r²SCAN+rVV10 predicts that one NO molecule in amorphous SiO2 of low density (at one cell's lowest site, centred 3.17 Å from the nearest atom of the undisturbed glass, closest contact N to O 2.97 Å, at rest) (remark: the glass is a bond-switching model; the search can miss sites where the gas takes an electron or reacts) has a Bader charge of the molecule of 0.00 e, a share of the free molecule's spin that stays on it of 0.99, a bond length in the molecule of 1.164 Å, a largest displacement of an atom of the glass of 0.03 Å and a strain energy of the glass of 0.00 eV.
r²SCAN+rVV10 gives one H2 molecule in a-ZrSiO4 (at one cell's bottleneck, in a ring of 5 Zr, 4 Si and 9 O atoms, centred 2.04 Å from the nearest atom of the undisturbed glass, closest contact H to O 2.17 Å, at the transition state) (remark: a learned potential made the glass) a Bader charge of the molecule of 0.00 e, a bond length in the molecule of 0.739 Å, a largest displacement of an atom of the glass of 0.29 Å and a strain energy of the glass of 0.22 eV.
r²SCAN+rVV10 gives one H2O molecule in a-MgSiO3 (energetically preferred site in one glass model, centered 2.22 Å from the nearest atom of the unperturbed network, closest approach H–O at 1.68 Å, guest at rest) (remark: a learned potential made the glass; for the intact gas, which may also react with the glass) a Bader charge of the molecule of -0.03 e, a longest bond length in the molecule of 0.985 Å, a largest displacement of an atom of the glass of 0.20 Å and a strain energy of the glass of 0.36 eV.
r²SCAN+rVV10 gives one N2 molecule in a-Zr2Al2O7 (at one cell's bottleneck, in a ring of 3 Al, 2 Zr and 5 O atoms, centred 0.52 Å from the nearest atom of the undisturbed glass, closest contact N to O 2.16 Å, at the transition state) (remark: a learned potential made the glass; bonds of the glass change; for the intact gas, which may also react with the glass) a Bader charge of the molecule of -0.21 e, a bond length in the molecule of 1.133 Å, a largest displacement of an atom of the glass of 2.19 Å, a strain energy of the glass of 2.54 eV and a strain energy that stays once the gas is removed of 0.82 eV.
r²SCAN+rVV10 predicts that one triplet O2 molecule in a-MgAl2O4 (energetically preferred site in one glass model, centered 1.63 Å from the nearest atom of the unperturbed network, closest approach O–Mg at 2.37 Å, guest at rest) (remark: a learned potential made the glass; bonds of the glass change; the search can miss sites where the gas takes an electron or reacts) has a Bader charge of the molecule of -0.19 e, a share of the free molecule's spin that stays on it of 0.93, a bond length in the molecule of 1.238 Å, a largest displacement of an atom of the glass of 1.85 Å, a strain energy of the glass of 0.49 eV and a strain energy that stays once the gas is removed of 0.28 eV.